First-principles data

Q: What does r2SCAN meta-GGA give for Rh7In (space group No. 225)?
A: The spin polarization of the current (negative for minority spin) is 0.00 %, the lowest plasma frequency ωp along any direction is 7.20 eV, the largest plasma energy ħω_p along any direction is 7.20 eV, the resistivity × mean free path (ρλ) is 5.3 10⁻¹⁶ Ω m², the resistivity–mean free path product along the most favorable axis is 5.3 10⁻¹⁶ Ω m² and the resistivity scaling figure of merit ρ0 × λ (worst axis) is 5.3 10⁻¹⁶ Ω m².

Q: What does r2SCAN meta-GGA give for SrNiAl4 (space group Cmcm)?
A: The spin polarization of the current (negative for minority spin) is 0.00 %, the lowest plasma frequency ωp along any direction is 3.42 eV, the largest plasma energy ħω_p along any direction is 6.08 eV, the resistivity × mean free path (ρλ) is 16.3 10⁻¹⁶ Ω m², the resistivity–mean free path product along the most favorable axis is 10.6 10⁻¹⁶ Ω m² and the resistivity scaling figure of merit ρ0 × λ (worst axis) is 28.3 10⁻¹⁶ Ω m².

Task: estimate the r2SCAN meta-GGA result for ScMnAl4 (space group I4/mmm).
Answer: spin polarization of the current (negative for minority spin) 2 %, lowest plasma frequency ωp along any direction 2.30 eV, largest plasma energy ħω_p along any direction 4.26 eV, resistivity × mean free path (ρλ) 19.9 10⁻¹⁶ Ω m², resistivity–mean free path product along the most favorable axis 15.6 10⁻¹⁶ Ω m² and resistivity scaling figure of merit ρ0 × λ (worst axis) 45.2 10⁻¹⁶ Ω m²

Task: estimate the r2SCAN meta-GGA result for FeB-type YCu (space group Pnma).
Answer: spin polarization of the current (negative for minority spin) 0.00 %, lowest plasma frequency ωp along any direction 2.90 eV, largest plasma energy ħω_p along any direction 3.26 eV, resistivity × mean free path (ρλ) 20.2 10⁻¹⁶ Ω m², resistivity–mean free path product along the most favorable axis 17.4 10⁻¹⁶ Ω m² and resistivity scaling figure of merit ρ0 × λ (worst axis) 22.0 10⁻¹⁶ Ω m²

Q: What does r2SCAN meta-GGA give for TiFe2Al5 (space group No. 139)?
A: The spin polarization of the current (negative for minority spin) is 48 %, the lowest plasma frequency ωp along any direction is 2.28 eV, the largest plasma energy ħω_p along any direction is 3.64 eV, the resistivity × mean free path (ρλ) is 20.0 10⁻¹⁶ Ω m², the resistivity–mean free path product along the most favorable axis is 16.6 10⁻¹⁶ Ω m² and the resistivity scaling figure of merit ρ0 × λ (worst axis) is 34.1 10⁻¹⁶ Ω m².

Task: estimate the r2SCAN meta-GGA result for ThFe3Al2 (space group No. 65).
Answer: spin polarization of the current (negative for minority spin) 50 %, lowest plasma frequency ωp along any direction 4.08 eV, largest plasma energy ħω_p along any direction 4.18 eV, resistivity × mean free path (ρλ) 13.0 10⁻¹⁶ Ω m², resistivity–mean free path product along the most favorable axis 12.6 10⁻¹⁶ Ω m² and resistivity scaling figure of merit ρ0 × λ (worst axis) 13.4 10⁻¹⁶ Ω m²

Task: estimate the r2SCAN meta-GGA result for ScMn2Al5 (space group No. 139).
Answer: spin polarization of the current (negative for minority spin) 0.00 %, lowest plasma frequency ωp along any direction 1.36 eV, largest plasma energy ħω_p along any direction 3.36 eV, resistivity × mean free path (ρλ) 24.5 10⁻¹⁶ Ω m², resistivity–mean free path product along the most favorable axis 17.6 10⁻¹⁶ Ω m² and resistivity scaling figure of merit ρ0 × λ (worst axis) 109.8 10⁻¹⁶ Ω m²

Q: What does r2SCAN meta-GGA give for CoGaAl (space group No. 62)?
A: The spin polarization of the current (negative for minority spin) is 0.00 %, the lowest plasma frequency ωp along any direction is 2.85 eV, the largest plasma energy ħω_p along any direction is 4.69 eV, the resistivity × mean free path (ρλ) is 16.0 10⁻¹⁶ Ω m², the resistivity–mean free path product along the most favorable axis is 9.3 10⁻¹⁶ Ω m² and the resistivity scaling figure of merit ρ0 × λ (worst axis) is 28.8 10⁻¹⁶ Ω m².

Q: What does r2SCAN meta-GGA give for FeCoSi (space group No. 62)?
A: The spin polarization of the current (negative for minority spin) is 67 %, the lowest plasma frequency ωp along any direction is 4.41 eV, the largest plasma energy ħω_p along any direction is 5.02 eV, the resistivity × mean free path (ρλ) is 10.9 10⁻¹⁶ Ω m², the resistivity–mean free path product along the most favorable axis is 10.4 10⁻¹⁶ Ω m² and the resistivity scaling figure of merit ρ0 × λ (worst axis) is 11.6 10⁻¹⁶ Ω m².

Q: What does r2SCAN meta-GGA give for Np2Ni3Si (space group No. 194)?
A: The spin polarization of the current (negative for minority spin) is 0.00 %, the lowest plasma frequency ωp along any direction is 1.80 eV, the largest plasma energy ħω_p along any direction is 2.47 eV, the resistivity × mean free path (ρλ) is 19.8 10⁻¹⁶ Ω m², the resistivity–mean free path product along the most favorable axis is 14.7 10⁻¹⁶ Ω m² and the resistivity scaling figure of merit ρ0 × λ (worst axis) is 24.0 10⁻¹⁶ Ω m².

Task: estimate the r2SCAN meta-GGA result for Ta2NiRh5 (space group No. 55).
Answer: spin polarization of the current (negative for minority spin) 0.00 %, lowest plasma frequency ωp along any direction 3.76 eV, largest plasma energy ħω_p along any direction 3.98 eV, resistivity × mean free path (ρλ) 13.1 10⁻¹⁶ Ω m², resistivity–mean free path product along the most favorable axis 12.2 10⁻¹⁶ Ω m² and resistivity scaling figure of merit ρ0 × λ (worst axis) 13.7 10⁻¹⁶ Ω m²

Task: estimate the r2SCAN meta-GGA result for V2Rh5Si (space group No. 55).
Answer: spin polarization of the current (negative for minority spin) 0.00 %, lowest plasma frequency ωp along any direction 1.56 eV, largest plasma energy ħω_p along any direction 1.90 eV, resistivity × mean free path (ρλ) 25.5 10⁻¹⁶ Ω m², resistivity–mean free path product along the most favorable axis 22.6 10⁻¹⁶ Ω m² and resistivity scaling figure of merit ρ0 × λ (worst axis) 31.4 10⁻¹⁶ Ω m²

Task: estimate the r2SCAN meta-GGA result for LaCu2Al3 (space group No. 191).
Answer: spin polarization of the current (negative for minority spin) 0.00 %, lowest plasma frequency ωp along any direction 4.16 eV, largest plasma energy ħω_p along any direction 4.61 eV, resistivity × mean free path (ρλ) 17.4 10⁻¹⁶ Ω m², resistivity–mean free path product along the most favorable axis 16.0 10⁻¹⁶ Ω m² and resistivity scaling figure of merit ρ0 × λ (worst axis) 21.3 10⁻¹⁶ Ω m²

Task: estimate the r2SCAN meta-GGA result for SmCoGe (space group Pnma).
Answer: spin polarization of the current (negative for minority spin) 0.00 %, lowest plasma frequency ωp along any direction 1.34 eV, largest plasma energy ħω_p along any direction 1.82 eV, resistivity × mean free path (ρλ) 36.3 10⁻¹⁶ Ω m², resistivity–mean free path product along the most favorable axis 28.8 10⁻¹⁶ Ω m² and resistivity scaling figure of merit ρ0 × λ (worst axis) 47.7 10⁻¹⁶ Ω m²

Q: What does r2SCAN meta-GGA give for dysprosium dialuminide (space group No. 227)?
A: The spin polarization of the current (negative for minority spin) is 0.00 %, the lowest plasma frequency ωp along any direction is 3.64 eV, the largest plasma energy ħω_p along any direction is 3.64 eV, the resistivity × mean free path (ρλ) is 16.9 10⁻¹⁶ Ω m², the resistivity–mean free path product along the most favorable axis is 16.9 10⁻¹⁶ Ω m² and the resistivity scaling figure of merit ρ0 × λ (worst axis) is 16.9 10⁻¹⁶ Ω m².

Task: estimate the r2SCAN meta-GGA result for Ti2Ta4Al7 (space group R-3m).
Answer: spin polarization of the current (negative for minority spin) 23 %, lowest plasma frequency ωp along any direction 2.70 eV, largest plasma energy ħω_p along any direction 3.06 eV, resistivity × mean free path (ρλ) 18.0 10⁻¹⁶ Ω m², resistivity–mean free path product along the most favorable axis 17.0 10⁻¹⁶ Ω m² and resistivity scaling figure of merit ρ0 × λ (worst axis) 20.2 10⁻¹⁶ Ω m²

Task: estimate the r2SCAN meta-GGA result for SrCdAl3 (space group No. 119).
Answer: spin polarization of the current (negative for minority spin) 0.00 %, lowest plasma frequency ωp along any direction 2.97 eV, largest plasma energy ħω_p along any direction 5.10 eV, resistivity × mean free path (ρλ) 23.1 10⁻¹⁶ Ω m², resistivity–mean free path product along the most favorable axis 18.8 10⁻¹⁶ Ω m² and resistivity scaling figure of merit ρ0 × λ (worst axis) 43.2 10⁻¹⁶ Ω m²

Task: estimate the r2SCAN meta-GGA result for LaAl3Ge3 (space group No. 148).
Answer: spin polarization of the current (negative for minority spin) 0.00 %, lowest plasma frequency ωp along any direction 0.36 eV, largest plasma energy ħω_p along any direction 0.54 eV, resistivity × mean free path (ρλ) 544.9 10⁻¹⁶ Ω m², resistivity–mean free path product along the most favorable axis 455.4 10⁻¹⁶ Ω m² and resistivity scaling figure of merit ρ0 × λ (worst axis) 897.3 10⁻¹⁶ Ω m²

Q: What does r2SCAN meta-GGA give for Zr2Co2Ga (space group No. 71)?
A: The spin polarization of the current (negative for minority spin) is 30 %, the lowest plasma frequency ωp along any direction is 2.94 eV, the largest plasma energy ħω_p along any direction is 4.37 eV, the resistivity × mean free path (ρλ) is 13.6 10⁻¹⁶ Ω m², the resistivity–mean free path product along the most favorable axis is 10.9 10⁻¹⁶ Ω m² and the resistivity scaling figure of merit ρ0 × λ (worst axis) is 20.5 10⁻¹⁶ Ω m².

Q: What does r2SCAN meta-GGA give for MnCo8 (space group I4/mmm)?
A: The spin polarization of the current (negative for minority spin) is 71 %, the lowest plasma frequency ωp along any direction is 6.11 eV, the largest plasma energy ħω_p along any direction is 6.15 eV, the resistivity × mean free path (ρλ) is 9.2 10⁻¹⁶ Ω m², the resistivity–mean free path product along the most favorable axis is 7.1 10⁻¹⁶ Ω m² and the resistivity scaling figure of merit ρ0 × λ (worst axis) is 10.8 10⁻¹⁶ Ω m².

Task: estimate the r2SCAN meta-GGA result for Ca2Rh12Sn7 (space group No. 174).
Answer: spin polarization of the current (negative for minority spin) 0.00 %, lowest plasma frequency ωp along any direction 1.63 eV, largest plasma energy ħω_p along any direction 2.04 eV, resistivity × mean free path (ρλ) 33.4 10⁻¹⁶ Ω m², resistivity–mean free path product along the most favorable axis 24.0 10⁻¹⁶ Ω m² and resistivity scaling figure of merit ρ0 × λ (worst axis) 41.5 10⁻¹⁶ Ω m²

Task: estimate the r2SCAN meta-GGA result for CaCu2Al3 (space group No. 191).
Answer: spin polarization of the current (negative for minority spin) 0.00 %, lowest plasma frequency ωp along any direction 5.36 eV, largest plasma energy ħω_p along any direction 5.58 eV, resistivity × mean free path (ρλ) 15.0 10⁻¹⁶ Ω m², resistivity–mean free path product along the most favorable axis 14.7 10⁻¹⁶ Ω m² and resistivity scaling figure of merit ρ0 × λ (worst axis) 15.8 10⁻¹⁶ Ω m²

Task: estimate the r2SCAN meta-GGA result for V4Mo3Al (space group No. 123).
Answer: spin polarization of the current (negative for minority spin) 0.00 %, lowest plasma frequency ωp along any direction 3.56 eV, largest plasma energy ħω_p along any direction 4.81 eV, resistivity × mean free path (ρλ) 13.3 10⁻¹⁶ Ω m², resistivity–mean free path product along the most favorable axis 10.1 10⁻¹⁶ Ω m² and resistivity scaling figure of merit ρ0 × λ (worst axis) 15.7 10⁻¹⁶ Ω m²

Q: What does r2SCAN meta-GGA give for NdNiAl2 (space group No. 63)?
A: The spin polarization of the current (negative for minority spin) is 0.00 %, the lowest plasma frequency ωp along any direction is 3.02 eV, the largest plasma energy ħω_p along any direction is 4.37 eV, the resistivity × mean free path (ρλ) is 17.8 10⁻¹⁶ Ω m², the resistivity–mean free path product along the most favorable axis is 13.6 10⁻¹⁶ Ω m² and the resistivity scaling figure of merit ρ0 × λ (worst axis) is 26.3 10⁻¹⁶ Ω m².